Simulation summary

CsLiCdS2 (P3m1)
functional: r²SCAN
net moment: 0.00 μB/atom

KNaO (P-62m)
functional: PBE
net moment: 0.00 μB/atom